r2SCAN+rVV10 run on wurtzite Al0.67Sc0.33N(0001) film sandwiched between two W(110) electrodes under short-circuit boundary conditions, 10 cation planes thick, ordered alloy with zigzag chains of the rarer cation, bcc W strained to fit the film, abrupt single-domain model, planes counted from the interface that the polarization points away from (remark: not checked against measurements) finished: out-of-plane polar cation–anion displacement in cation layer 1 = 0.54 Å, out-of-plane polar cation–anion displacement in cation layer 2 = 0.52 Å, out-of-plane polar cation–anion displacement in cation layer 3 = 0.52 Å, out-of-plane polar cation–anion displacement in cation layer 4 = 0.52 Å, out-of-plane polar cation–anion displacement in cation layer 5 = 0.52 Å, out-of-plane polar cation–anion displacement in cation layer 6 = 0.52 Å